First-principles data

We ran revPBE on rock salt CTa (110) (#225) (film 9.5 angstroms in thickness) and found that its work function is 3.83 eV. As measured, CTa (Fm-3m) has a work function of 3.8 eV.
We ran HSEsol on a (001)-oriented film of AgBaO$_{2}$ (film thickness ~9 Å, plane indexed on the ordered lattice, Rb replacing the outermost Ba atoms) and found that its work function is 5.31 eV.
When CMo$_{2}$N$_{2}$Nb (11-20) (#156) (film 5.8 angstroms in thickness) is calculated with r2SCAN, the work function is 4.30 eV.
We ran vdW-DF-cx on CCrMoN (11-20) (#156) (film 7.0 angstroms in thickness) (remark: doubtful) and found that its work function is 4.13 eV.
We ran PBE on As$_{2}$MoNb (100) (#44) (film 6.7 angstroms in thickness) and found that its work function is 4.27 eV.
When HfN$_{3}$NbTi (010) (#44) (film 6.5 angstroms in thickness) is calculated with PBEsol, the work function is 2.66 eV.
When a two-dimensional crystal of AsC$_{2}$PTe is calculated with r2SCAN, the work function is 4.85 eV.
We ran r2SCAN on O$_{2}$Ru (001) (#136) (film 7.7 angstroms in thickness) and found that its work function is 4.41 eV. Experimentally, O2Ru (P42/mnm) has a work function of 4.95 eV (uniformly oxidised above 600 C).